Computed values

crystal & case & method & remark & segregation energy at the free surface for the solute in its preferred site on either fracture surface, zero at a substitutional site in bulk IrAl (negative = segregates) [eV] \\
\hline
W-for-Ir substitution at the Σ5 (310)[001] symmetric tilt grain boundary in IrAl of CsCl type & solute coverage of one atom per 0.85 nm² & DFT-r2SCAN & not checked against measurements & 0.18 \\